DFT results

r2SCAN+rVV10 run on rhombohedral At6 Cs1 Pa1 in #166 finished: field gradient Vzz (Cs) = -0.77 ×10²¹ V/m², field gradient's asymmetry (Cs) = 0.06, quadrupole coupling size (Cs) = 0.064 MHz, highest NQR line (Cs) = 0.014 MHz, field gradient Vzz (Pa) = 6.05 ×10²¹ V/m², field gradient's asymmetry (Pa) = 0.01
DFT-r2SCAN run on tetragonal Fe1 Ni12 Si3 in #123 finished: field gradient Vzz (Fe) = 1.55 ×10²¹ V/m², field gradient's asymmetry (Fe) = 0.00
DFT-r2SCAN run on hexagonal ordered ScTe₀.₅Se₀.₅ in #187 finished: field gradient Vzz (Se) = 1.14 ×10²¹ V/m², field gradient's asymmetry (Se) = 0.00
DFT-r2SCAN run on hexagonal B4 Co1 Nb1 in #191 finished: field gradient Vzz (Nb) = 5.93 ×10²¹ V/m², field gradient's asymmetry (Nb) = 0.00, quadrupole coupling size (Nb) = 45.9 MHz, highest NQR line (Nb) = 7.65 MHz, field gradient Vzz (Co) = 4.31 ×10²¹ V/m², field gradient's asymmetry (Co) = 0.00
DFT-r2SCAN run on tetragonal Si10 Ta1 V2 W2 in #139 finished: field gradient Vzz (Ta) = 1.89 ×10²¹ V/m², field gradient's asymmetry (Ta) = 0.00, quadrupole coupling size (Ta) = 145 MHz, highest NQR line (Ta) = 31.1 MHz, field gradient Vzz (V) = -3.10 ×10²¹ V/m², field gradient's asymmetry (V) = 0.00
DFT-r2SCAN run on tetragonal Ga9 La2 Ru5 in #139 finished: field gradient Vzz (La) = 16.5 ×10²¹ V/m², field gradient's asymmetry (La) = 0.90, quadrupole coupling size (La) = 82.0 MHz, highest NQR line (La) = 16.1 MHz
r2SCAN+rVV10 run on CdBiSb in P-1 finished: field gradient Vzz (Cd) = -16.7 ×10²¹ V/m², field gradient's asymmetry (Cd) = 0.48, field gradient Vzz (Bi) = 33.6 ×10²¹ V/m², field gradient's asymmetry (Bi) = 0.89, quadrupole coupling size (Bi) = 342 MHz, highest NQR line (Bi) = 53.3 MHz
DFT-r2SCAN run on monoclinic Cm₃AsS₅Cl₂ in #9 finished: field gradient Vzz (As) = -16.7 ×10²¹ V/m², field gradient's asymmetry (As) = 0.06, quadrupole coupling size (As) = 125 MHz, highest NQR line (As) = 62.7 MHz
DFT-r2SCAN run on tetragonal Ni4 Sn6 Y1 in #121 finished: field gradient Vzz (Y) = 3.81 ×10²¹ V/m², field gradient's asymmetry (Y) = 0.00, field gradient Vzz (Ni) = -2.35 ×10²¹ V/m², field gradient's asymmetry (Ni) = 0.04, quadrupole coupling size (Ni) = 9.19 MHz, highest NQR line (Ni) = 4.60 MHz
DFT-r2SCAN run on TiAgZn6 in Amm2 finished: field gradient Vzz (Ti) = 1.22 ×10²¹ V/m², field gradient's asymmetry (Ti) = 0.80, quadrupole coupling size (Ti) = 7.27 MHz, highest NQR line (Ti) = 1.45 MHz, field gradient Vzz (Ag) = 3.48 ×10²¹ V/m², field gradient's asymmetry (Ag) = 0.14
r2SCAN+rVV10 run on monoclinic C₁₀H₁₄ClN₅O₄ in #11 finished: field gradient Vzz (Cl) = 3.33 ×10²¹ V/m², field gradient's asymmetry (Cl) = 0.48, quadrupole coupling size (Cl) = 6.58 MHz, highest NQR line (Cl) = 3.42 MHz
DFT-r2SCAN run on orthorhombic Co1 Cu1 Ti1 in #63 finished: field gradient Vzz (Ti) = -1.70 ×10²¹ V/m², field gradient's asymmetry (Ti) = 0.96, quadrupole coupling size (Ti) = 10.1 MHz, highest NQR line (Ti) = 1.96 MHz, field gradient Vzz (Co) = 3.59 ×10²¹ V/m², field gradient's asymmetry (Co) = 0.35
r2SCAN+U run on TlFe3(SO4)2(OH)6 in R-3m finished: field gradient Vzz (Tl) = -8.80 ×10²¹ V/m², field gradient's asymmetry (Tl) = 0.01, field gradient Vzz (Fe) = 6.35 ×10²¹ V/m², field gradient's asymmetry (Fe) = 0.32, field gradient Vzz (H) = 3.89 ×10²¹ V/m², field gradient's asymmetry (H) = 0.06
r2SCAN+rVV10 run on Rb3K3MgCl8 in R-3m finished: field gradient Vzz (Rb) = -4.10 ×10²¹ V/m², field gradient's asymmetry (Rb) = 0.99, quadrupole coupling size (Rb) = 13.2 MHz, highest NQR line (Rb) = 7.63 MHz, field gradient Vzz (K) = 1.66 ×10²¹ V/m², field gradient's asymmetry (K) = 0.50
r2SCAN+rVV10 run on monoclinic Ag1 Au1 Br4 in #15 finished: field gradient Vzz (Ag) = -4.52 ×10²¹ V/m², field gradient's asymmetry (Ag) = 0.16
DFT-r2SCAN run on orthorhombic La2 Pd5 Pt1 in #55 finished: field gradient Vzz (La) = 1.25 ×10²¹ V/m², field gradient's asymmetry (La) = 0.13, quadrupole coupling size (La) = 6.24 MHz, highest NQR line (La) = 1.33 MHz
r2SCAN+rVV10 run on C10H10V in P21/c finished: field gradient Vzz (V) = 1.43 ×10²¹ V/m², field gradient's asymmetry (V) = 0.02, quadrupole coupling size (V) = 1.80 MHz, highest NQR line (V) = 0.387 MHz
DFT-r2SCAN run on orthorhombic Bi2 Co2 Hf7 in #44 finished: field gradient Vzz (Co) = 5.56 ×10²¹ V/m², field gradient's asymmetry (Co) = 0.42, quadrupole coupling size (Co) = 56.4 MHz, highest NQR line (Co) = 11.9 MHz
r2SCAN+rVV10 run on triclinic C₁₃H₁₅Fe₂O₆PS₂ in #2 finished: field gradient Vzz (P) = -4.95 ×10²¹ V/m², field gradient's asymmetry (P) = 0.08
DFT-r2SCAN run on trigonal Ac1 K3 Nb2 O8 in #164 finished: field gradient Vzz (Ac) = -27.2 ×10²¹ V/m², field gradient's asymmetry (Ac) = 0.00, field gradient Vzz (Nb) = -5.64 ×10²¹ V/m², field gradient's asymmetry (Nb) = 0.00, quadrupole coupling size (Nb) = 43.6 MHz, highest NQR line (Nb) = 7.27 MHz
r2SCAN+rVV10 run on TiGeTe3 in Pnma finished: field gradient Vzz (Ti) = -2.14 ×10²¹ V/m², field gradient's asymmetry (Ti) = 0.27, quadrupole coupling size (Ti) = 12.8 MHz, highest NQR line (Ti) = 2.72 MHz, field gradient Vzz (Ge) = -2.30 ×10²¹ V/m², field gradient's asymmetry (Ge) = 0.83
DFT-r2SCAN run on trigonal Ca1 O6 Pd1 Te1 in #163 finished: field gradient Vzz (O) = -13.2 ×10²¹ V/m², field gradient's asymmetry (O) = 0.58, quadrupole coupling size (O) = 8.14 MHz, highest NQR line (O) = 2.31 MHz
DFT-r2SCAN run on tetragonal ordered SrZr₀.₅Ti₀.₅O₃ in #99 finished: field gradient Vzz (Zr) = 9.60 ×10²¹ V/m², field gradient's asymmetry (Zr) = 0.00, quadrupole coupling size (Zr) = 40.8 MHz, highest NQR line (Zr) = 12.3 MHz, field gradient Vzz (Ti) = -4.97 ×10²¹ V/m², field gradient's asymmetry (Ti) = 0.00
DFT-r2SCAN run on NaSeF5 in Pnma finished: field gradient Vzz (Na) = 0.77 ×10²¹ V/m², field gradient's asymmetry (Na) = 0.53, quadrupole coupling size (Na) = 1.94 MHz, highest NQR line (Na) = 1.01 MHz, field gradient Vzz (Se) = -21.7 ×10²¹ V/m², field gradient's asymmetry (Se) = 0.01